WRuO<sub>4</sub> [Cmmm, orthorhombic], P atom occupying an O lattice site (next to 2 Ru and 1 W), 6.25% P
functional: GGA-PBE
near-Fermi-level density of states (DOS, window half-width ≈ 0.4 eV): 0.407 states/eV per atom

SrSnP [P4/nmm, tetragonal], Sb atom occupying a Sn lattice site, 25% Sb
functional: r²SCAN
remark: doubtful
near-Fermi-level density of states (DOS, window half-width ≈ 0.4 eV): 0.254 states/eV per atom

Sr<sub>3</sub>Hf<sub>2</sub>TaO<sub>9</sub> [P4/mmm, tetragonal]
functional: vdW-DF-cx
remark: doubtful: the average over energy may be far from the value at the Fermi level itself, and can even change the other way
near-Fermi-level density of states (DOS, window half-width ≈ 0.4 eV): 0.141 states/eV per atom

W3Mo5N8 [P-6m2]
functional: GGA-PBEsol
near-Fermi-level density of states (DOS, window half-width ≈ 0.4 eV): 0.385 states/eV per atom

rutile ruthenium dioxide
functional: r²SCAN
near-Fermi-level density of states (DOS, window half-width ≈ 0.4 eV): 0.566 states/eV per atom

NiCo2S4 [I41/amd], Si substituting for Co, 1 in 8
functional: r²SCAN
near-Fermi-level density of states (DOS, window half-width ≈ 0.4 eV): 0.527 states/eV per atom

B20 PtAl [P2<sub>1</sub>3, cubic]
functional: optB88-vdW
remark: doubtful
near-Fermi-level density of states (DOS, window half-width ≈ 0.4 eV): 0.168 states/eV per atom

TaNbC<sub>2</sub> [P4/mmm, tetragonal], Hf atom occupying a Nb lattice site, 1 in 8
functional: vdW-DF-cx
near-Fermi-level density of states (DOS, window half-width ≈ 0.4 eV): 0.325 states/eV per atom

Au2PbPSb [Amm2]
functional: GGA-PBEsol
near-Fermi-level density of states (DOS, window half-width ≈ 0.4 eV): 0.360 states/eV per atom

MgAl [Pmma, orthorhombic]
functional: GGA-PBE
near-Fermi-level density of states (DOS, window half-width ≈ 0.4 eV): 0.405 states/eV per atom
highest zone-center phonon frequency of the computed cell: 294.3 cm⁻¹
mixing enthalpy (reference states: Mg and Al, both in space group P63/mmc): -2.365 meV per atom

NbWS<sub>2</sub>Te<sub>2</sub>, Ta atom occupying a Nb lattice site in a sheet, 16.7% Ta
functional: r²SCAN
near-Fermi-level density of states (DOS, window half-width ≈ 0.4 eV): 0.566 states/eV per atom

Nb<sub>3</sub>V<sub>2</sub>CN<sub>4</sub> [Amm2, orthorhombic]
functional: LDA
remark: doubtful
near-Fermi-level density of states (DOS, window half-width ≈ 0.4 eV): 0.373 states/eV per atom

Ta6In5 [P63/mmc]
functional: optB88-vdW
near-Fermi-level density of states (DOS, window half-width ≈ 0.4 eV): 0.520 states/eV per atom

NbWS<sub>4</sub> [P-6m2, hexagonal], neutral H at an interstitial site, 24-atom cell
functional: GFN1-xTB (tight binding)
near-Fermi-level density of states (DOS, window half-width ≈ 0.4 eV): 0.368 states/eV per atom

In<sub>2</sub>GaAlSb<sub>4</sub> [P3m1, trigonal], neutral vacant In site (site 2 of 2), 32-atom cell
functional: PBE+D4
remark: doubtful: the cell isn't fully relaxed
near-Fermi-level density of states (DOS, window half-width ≈ 0.4 eV): 0.270 states/eV per atom

Ga<sub>2</sub>PSb [P3m1, trigonal]
functional: LDA
near-Fermi-level density of states (DOS, window half-width ≈ 0.4 eV): 0.083 states/eV per atom

NbSiC2 [P3m1], Ta substituting for Nb, 1 in 9
functional: GGA-PBEsol
near-Fermi-level density of states (DOS, window half-width ≈ 0.4 eV): 0.447 states/eV per atom

Mg3CuAg4 [C222]
functional: LDA
near-Fermi-level density of states (DOS, window half-width ≈ 0.4 eV): 0.281 states/eV per atom
ΔE<sub>mix</sub> vs. C222 Mg<sub>3</sub>Cu<sub>5</sub> and C222 Mg<sub>3</sub>Ag<sub>5</sub>: 12.49 meV per atom

body-centered cubic vanadium
functional: LDA (VWN)
near-Fermi-level density of states (DOS, window half-width ≈ 0.4 eV): 1.627 states/eV per atom
direction-averaged Drude plasma frequency: 8.169 eV
(ρλ)_avg over directions: 3.454 10⁻¹⁶ Ω m²
experiment: plasma energy = 5.2 eV

cubic palladium diselenide
functional: PW91
near-Fermi-level density of states (DOS, window half-width ≈ 0.4 eV): 0.551 states/eV per atom

PbGe<sub>2</sub>Si<sub>3</sub>C<sub>3</sub>Sn<sub>3</sub> [Cm, monoclinic]
functional: r²SCAN
near-Fermi-level density of states (DOS, window half-width ≈ 0.4 eV): 0.210 states/eV per atom

PtPdTe<sub>2</sub>Se<sub>2</sub> [Pm, monoclinic]
functional: GGA-PBE
near-Fermi-level density of states (DOS, window half-width ≈ 0.4 eV): 0.392 states/eV per atom

TaWMo<sub>2</sub>P<sub>4</sub> [Pmm2, orthorhombic]
functional: r²SCAN
near-Fermi-level density of states (DOS, window half-width ≈ 0.4 eV): 0.358 states/eV per atom

rutile vanadium dioxide
functional: GGA-PBE
near-Fermi-level density of states (DOS, window half-width ≈ 0.4 eV): 0.494 states/eV per atom
spin polarisation near the Fermi level: 88.41 %
largest local magnetic moment (spin contribution): 1.181 μB

NbS2 [P63/mmc], neutral N interstitial, 24-atom cell
functional: PBE+D3(BJ)
remark: doubtful
near-Fermi-level density of states (DOS, window half-width ≈ 0.4 eV): 0.465 states/eV per atom

TaW<sub>3</sub>S<sub>4</sub>Se<sub>4</sub> [P3m1, trigonal]
functional: LDA
near-Fermi-level density of states (DOS, window half-width ≈ 0.4 eV): 0.194 states/eV per atom

TaNbRu<sub>6</sub> [P4/mmm, tetragonal]
functional: MS2
near-Fermi-level density of states (DOS, window half-width ≈ 0.4 eV): 1.034 states/eV per atom

TiZrNTe<sub>2</sub>, vanadium atom occupying a Zr lattice site in a sheet, 1 in 7
functional: r2SCAN+D3(BJ)
near-Fermi-level density of states (DOS, window half-width ≈ 0.4 eV): 0.413 states/eV per atom

Ta<sub>5</sub>NbN<sub>6</sub> [Pm, monoclinic], vanadium atom occupying a Ta lattice site (site 1 of 5), 1 in 10
functional: GGA-PBEsol
near-Fermi-level density of states (DOS, window half-width ≈ 0.4 eV): 0.141 states/eV per atom

ZrNbSi2 [Pmc21]
functional: GGA-PBE
near-Fermi-level density of states (DOS, window half-width ≈ 0.4 eV): 0.484 states/eV per atom

HfZrMo<sub>4</sub> [F-43m, cubic]
functional: GGA-PBE
near-Fermi-level density of states (DOS, window half-width ≈ 0.4 eV): 0.617 states/eV per atom

Mo<sub>4</sub>Ge<sub>5</sub>Si<sub>3</sub> [Pm, monoclinic], As atom occupying a Ge lattice site (site 1 of 5), 20% As
functional: GGA-PBE
near-Fermi-level density of states (DOS, window half-width ≈ 0.4 eV): 0.234 states/eV per atom